Calculated properties

1. Si(100)-(2×1), with one H on each dimer atom, then modified (H replaced by I: 1.7 per nm²), recoil ejection of I from the surface, kick along the outward normal to the I atom, which has 1 I-Si bond to the surface and is outermost, 1.18 nm² cell at 0 K: DFT-r2SCAN (remark: this method missed its lab check on differences between elements' cohesive energies) energy to remove a neutral I atom to infinity without relaxation 3.07 eV